crystal, system, method, remark, solute segregation energy to the lowest-energy site from a substitutional site in bulk Mo (negative if bound) [eV]
Pd at the Σ5 (210)[001] symmetric tilt grain boundary in bcc Mo, one solute atom per 0.89 nm², DFT (r2SCAN), this method missed its lab check, -1.07